Simulation summary

Within PBEsol, Fe3MnNi3Pt (Cm) ([010], [001] shear strain component = +2.4%) (remark: not the ground state) is found to have a mean distance to the nearest neighbour of 2.474 Å, a shortest distance from Fe to its first shell of neighbours of 2.429 Å and a longest distance from Fe to its first shell of neighbours of 2.621 Å.